Within BEEF-vdW, a 2D slab of monoclinic InSeF (C2/m, no. 12) (2 layers thick) is found to have an E_vac − E_CBM of 4.7 eV.